DFT results

Mg₂CdO₃ (P3̄m1, trigonal) by derived from a search for surface states (r2SCAN) -> surface band gap as a percentage of the bulk gap at the semi-local level 92 %
NiRuGa2 (P4/mmm), (111) surface, no spin by r²SCAN -> work function Φ 4.89 eV
Ti₂MoGe₂ (201) surface (P4/mbm, tetragonal) by r²SCAN -> work function Φ 4.52 eV
Sc₂TaCo₅B₂ (201) surface (P4/mbm, tetragonal) by r²SCAN -> adsorption energy of the undissociated H₂ molecule with the r²SCAN meta-GGA -0.13 eV